DFT results

La$_4$As$_2$SbP (P4/mmm, tetragonal); PET-MAD-S 1.6 (machine-learned potential); energy of mixing from La2AsSb and La2AsP in the P4/mmm structure 25.91 meV/atom